First-principles data

Formula, System, Method, Remark, Result
F/Si(100)-(2×1) with F-Si-Si-F dimers, "etch step F2(g) → F (on a further Si and a further Si) + F (on the site's neighbour Si), with the surface's Si-Si parted (the first reaction of F2 near the C-Si back bond of (*Si)2(*SiF)CF; C in place of the reacting Si atom), 1.18 nm² cell", RPBE//r²SCAN+rVV10, not checked against measurements, binding energy of the reactant to the surface (negative if bound) 0.26 eV; relative energy of the product (separated reactants = 0) -5.08 eV
low-cristobalite SiO2(101) carrying 4.9 single (Q³) SiOH groups per 100 Å², "reaction O-AlEt2* + NH2 → O-AlEt(CH2CH2)* + NH3 (hydrogen abstraction by a radical; following O-H* + AlEt3 → O-AlEt2* + C2H6; the grafted Al is bonded to one O and one OH of the surface), 1.63 nm² cell", r²SCAN+rVV10, not checked against measurements; no other adsorption site was searched, initial-state adsorption energy ΔE_ads (negative if energetically favourable) -0.59 eV